DFT results

| Formula | Symmetry | Method | Cell volume per atom [A^3/atom] |
|---|---|---|---|
| AlGa3P2As2 | P-1 | GFN1-xTB (tight binding) | 24.0 |
| CoTa8 | No. 139 | EAM (force field) | 17.3 |